- SrZr2Ga2O (Pmmn, #59): r²SCAN B0 107 GPa
- V3TcMn2 (Cmmm, #65): r²SCAN B0 125 GPa
- V2AsSe (P2_1/m, #11): PBEsol B0 145 GPa
- RaAg2GeS4 (Ama2, #40): r²SCAN+rVV10 B0 48 GPa